DFT results

Crystal  Space group  System  Method  Unit-cell edge length a [Å]  c [Å]  Volumetric mass density [g cm⁻³]  Average nearest-neighbor distance [Å]  d_min(Se–first shell) [Å]  Longest Se–X distance (X = first-shell neighbor) [Å]
GaInSSe  P3m1, no. 156  under biaxial strain of +3% in the (0001) plane  PBE+D3(BJ)  3.932  15.63  4.689  2.530  2.526  2.634